## PtNO2F6 in Cmmm, under an applied pressure of 4.5 GPa
r2SCAN+D3(BJ) results
remark: without LO-TO splitting
highest phonon wavenumber at q = 0 (without LO–TO splitting): 2456 1/cm

## BeMgSnSiP4 in I-4
DFT (PBEsol) results
remark: without LO-TO splitting
highest phonon wavenumber at q = 0 (without LO–TO splitting): 515 1/cm

## Ag2PbTe3 in Imm2
PET-OMat-S (machine-learned potential) results
remark: without LO-TO splitting
highest phonon wavenumber at q = 0 (without LO–TO splitting): 135 1/cm

## CdZn5Te6 in P-4m2
DFT (PBEsol) results
remark: without LO-TO splitting
highest phonon wavenumber at q = 0 (without LO–TO splitting): 197 1/cm